DFT results

crystal, symmetry, system, functional, result
BaAgGe, P6_3/mmc, -, DFT (PBE), mass per unit volume 5.98 g/cm³; formation energy with respect to competing phases 57 meV per atom; cohesive energy per atom 3.12 eV atom⁻¹; density of states at the Fermi level 0.99 per eV per atom
LaTiNb3, P4/nmm, spin-restricted, DFT (PBE), E_f 0.1 eV atom⁻¹